1. orthorhombic GaTeBr (space group Pnnm), scheme: MBD-FI, parts: layers: HSE06 without dispersion (on r2SCAN+rVV10's structures) HSE06 interlayer binding energy without van der Waals correction -1.7 meV Å⁻²
2. tetragonal Nb2Te (space group P4/nmm), scheme: MBD-FI, parts: layers: the tool for HSE06 with many-body dispersion HSE06 interlayer binding energy without van der Waals correction 3.3 meV Å⁻²
3. orthorhombic tin monoxide (SnO) (space group Pmn2_1), scheme: MBD-FI, parts: layers: HSE06 without dispersion (on r2SCAN+rVV10's structures) HSE06 interlayer binding energy without van der Waals correction 4.3 meV Å⁻²